r2SCAN predicts that Co2RuTa in P4/mmm has an ab-plane ρ × λ of 8.008 10⁻¹⁶ Ω m² and a ρ0 × λ (∥ c) of 6.164 10⁻¹⁶ Ω m².
PBEsol predicts that tetragonal HfH2 (-0.8% biaxial strain in the (001) plane) has an ab-plane ρ × λ of 19.04 10⁻¹⁶ Ω m², a ρ0 × λ (∥ c) of 17.53 10⁻¹⁶ Ω m², a strain energy Es of 0.741 meV per atom and a mean biaxial stress (tension positive) of -1.620 GPa.
r2SCAN predicts that TaRuAl2 in I-4m2 has an ab-plane ρ × λ of 27.42 10⁻¹⁶ Ω m² and a ρ0 × λ (∥ c) of 7.059 10⁻¹⁶ Ω m².
PBEsol gives Ga3Zr in I4/mmm (on the lattice of TiGa3) an ab-plane ρ × λ of 14.12 10⁻¹⁶ Ω m² and a ρ0 × λ (∥ c) of 15.23 10⁻¹⁶ Ω m².
PBEsol gives HfTi2N3 in I4/mmm an ab-plane ρ × λ of 6.071 10⁻¹⁶ Ω m², a ρ0 × λ (∥ c) of 19.76 10⁻¹⁶ Ω m², a Poisson's ratio (Voigt–Reuss–Hill average) of 0.234, an isotropic aggregate VP of 7.793 km s⁻¹, a transverse sound velocity vt of the polycrystalline aggregate of 4.590 km s⁻¹ and an elastic-constant Debye temperature TD of 699.7 K.
PBEsol gives face-centered tetragonal In (+1.5% biaxial strain in the (001) plane) an ab-plane ρ × λ of 6.930 10⁻¹⁶ Ω m², a ρ0 × λ (∥ c) of 7.535 10⁻¹⁶ Ω m², a strain energy Es of 1.645 meV per atom and a mean biaxial stress (tension positive) of 0.674 GPa.
r2SCAN predicts that hcp Li in P63/mmc (+3% uniaxial strain along [0001]) has an ab-plane ρ × λ of 9.578 10⁻¹⁶ Ω m² and a ρ0 × λ (∥ c) of 10.94 10⁻¹⁶ Ω m².
r2SCAN predicts that α-MoB2 in P6/mmm has an ab-plane ρ × λ of 5.595 10⁻¹⁶ Ω m² and a ρ0 × λ (∥ c) of 4.595 10⁻¹⁶ Ω m².
r2SCAN gives NbP in P-6m2 an ab-plane ρ × λ of 54.90 10⁻¹⁶ Ω m² and a ρ0 × λ (∥ c) of 32.57 10⁻¹⁶ Ω m².
PBE predicts that AlB2-type MgB2 in P6/mmm has an ab-plane ρ × λ of 8.488 10⁻¹⁶ Ω m² and a ρ0 × λ (∥ c) of 10.67 10⁻¹⁶ Ω m².
PBEsol predicts that NbAlC2 in P-6m2 has an ab-plane ρ × λ of 46.19 10⁻¹⁶ Ω m², a ρ0 × λ (∥ c) of 52.94 10⁻¹⁶ Ω m², a Poisson's ratio (Voigt–Reuss–Hill average) of 0.253, an isotropic aggregate VP of 8.540 km s⁻¹, a transverse sound velocity vt of the polycrystalline aggregate of 4.913 km s⁻¹ and an elastic-constant Debye temperature TD of 739.5 K.
PBEsol predicts that Ta2NbCN2 in P-6m2 has an ab-plane ρ × λ of 10.49 10⁻¹⁶ Ω m², a ρ0 × λ (∥ c) of 37.36 10⁻¹⁶ Ω m², a Poisson's ratio (Voigt–Reuss–Hill average) of 0.232, an isotropic aggregate VP of 7.027 km s⁻¹, a transverse sound velocity vt of the polycrystalline aggregate of 4.150 km s⁻¹ and an elastic-constant Debye temperature TD of 618.7 K.